DFT results

1. chalcopyrite ZnSnP2, ruthenium replacing zinc, site fraction 1/8: DFT-HSE06 (remark: doubtful: it includes the strain energy of another functional's geometry) substitution energy 1.4 eV